DFT results

Compound; Functional; Remark; Result
Cd2GeAs4 (101)/silicon (100) junction, fit 2; r2SCAN+rVV10; -; "work of separation W_sep 1.11 J m-2; shortest interatomic distance across the interface 2.40 angstrom; potential step due to the interface dipole -0.358 eV"
silver sulfate (011)/strontium cyanamide (01-12) junction; r2SCAN+rVV10; -; "work of separation W_sep 1.06 J m-2; shortest interatomic distance across the interface 2.15 angstrom; potential step due to the interface dipole 1.26 eV"
I-43d Bi4Si3O12(110) on I-42d SiO2(100); r2SCAN+rVV10; -; shortest interatomic distance across the interface 1.61 angstrom
cubic lanthanum aluminate (100)/rubidium iodide (100) junction; r2SCAN+rVV10; -; "work of separation W_sep 0.460 J m-2; shortest interatomic distance across the interface 2.52 angstrom; potential step due to the interface dipole 0.665 eV"
yttrium–InAlAs2 (001) interface; DFT (r2SCAN); -; interfacial energy -2.77 J m-2
calcium titanate (001)/potassium niobate (010) junction; r2SCAN+rVV10; -; "work of separation W_sep 2.38 J m-2; shortest interatomic distance across the interface 2.06 angstrom"
silica (110) (rutile structure) with a bismuth (0001) overlayer; r2SCAN+rVV10; this method failed a lab check: a work of adhesion's change between two substrates; "work of separation W_sep 0.340 J m-2; interfacial work of adhesion (bounded above by 2γ of the metal) 0.344 J m-2; wetting angle 84.0 degrees"
lead (110)/copper (110) junction, fit 3; r2SCAN+rVV10; -; "work of separation W_sep 1.96 J m-2; shortest interatomic distance across the interface 2.76 angstrom; Φ(film) − Φ(substrate) -0.762 eV"
aluminum (111)/boron suboxide (0001) junction, fit 2; r2SCAN+rVV10; this method failed a lab check: work of separation; work of separation W_sep 2.49 J m-2
molybdenum–aluminum phosphide (110) interface; DFT (r2SCAN); -; interfacial energy 1.41 J m-2
nickel fluoride (110) grown on potassium hydride (100); r2SCAN+rVV10 with HSE06 band edges; -; "barrier height for holes going from the film to the substrate -2.06 eV; barrier height for electrons going from the substrate to the film -0.581 eV"
In0.0625Al0.125Ga0.8125As0.75P0.25/In0.5625Ga0.4375As0.8125P0.1875 heterojunction grown on GaAs(001); HSE06 + SOC; -; "barrier height for electrons going from the first layer to the second layer -0.467 eV; barrier height for holes going from the first layer to the second layer -0.248 eV; computed Eg(first layer) 1.60 eV; computed Eg(second layer) 0.889 eV"
Pm-3m TbMg(100) on Fm-3m TiN(100); r2SCAN+rVV10; -; "work of separation W_sep 1.85 J m-2; shortest interatomic distance across the interface 2.36 angstrom; Φ(film) − Φ(substrate) 0.100 eV"
magnesium fluoride (100)/aluminum arsenide (100) junction; r2SCAN+rVV10; -; "work of separation W_sep 0.873 J m-2; shortest interatomic distance across the interface 1.75 angstrom; potential step due to the interface dipole -1.12 eV"
cubic zirconia (111) grown on indium monoselenide (0001) (P-6m2); r2SCAN+rVV10 with HSE06 band edges; -; "barrier height for holes going from the film to the substrate -2.39 eV; barrier height for electrons going from the substrate to the film 1.50 eV"
Fm-3m Pt(100) on Pnnm NiSb2(110), fit 4; r2SCAN+rVV10; -; "work of separation W_sep 3.64 J m-2; shortest interatomic distance across the interface 2.58 angstrom; Φ(film) − Φ(substrate) 1.03 eV"
lead selenide (110) grown on rhombohedral lanthanum aluminate (11-20); r2SCAN+rVV10 with HSE06 band edges; -; "barrier height for holes going from the film to the substrate 2.67 eV; barrier height for electrons going from the substrate to the film -2.26 eV"
SrGa2Te4 (010) grown on Ba2NF (01-12), fit 2; r2SCAN+rVV10 with HSE06 band edges; -; "barrier height for holes going from the film to the substrate -0.527 eV; barrier height for electrons going from the substrate to the film -1.52 eV"
aluminum antimonide/GaSb0.8125P0.1875 heterojunction grown on GaSb0.8125P0.1875(001); HSE06 + SOC; -; "barrier height for electrons going from the first layer to the second layer -0.297 eV; barrier height for holes going from the first layer to the second layer -0.226 eV; computed Eg(first layer) 1.25 eV; computed Eg(second layer) 0.726 eV"
P21/c La2Si2O7(001) on Pnma LaAsTe(100); r2SCAN+rVV10 with HSE06 band edges; -; "barrier height for holes going from the film to the substrate -3.90 eV; barrier height for electrons going from the substrate to the film 2.59 eV"
sodium (110)/AuSn (10-11) junction, fit 2; r2SCAN+rVV10; -; "work of separation W_sep 1.48 J m-2; shortest interatomic distance across the interface 2.94 angstrom; Φ(film) − Φ(substrate) -1.75 eV"
bilayer CsHg5Cl11; r2SCAN+rVV10; -; "ideal work of separation 0.369 J m-2; in-plane interlayer spring constant per unit area (k∥) 17.2 GPa/nm; interlayer gap between outermost atomic planes 0.791 angstrom"
aluminum antimonide (110) grown on RbLaS2 (10-14); r2SCAN+rVV10 with HSE06 band edges; -; "barrier height for holes going from the film to the substrate 2.23 eV; barrier height for electrons going from the substrate to the film 0.354 eV"
Ca-terminated calcium zirconate (010) (orthorhombic perovskite structure) with an iridium (001) overlayer; r2SCAN+rVV10; -; interface spacing 2.20 angstrom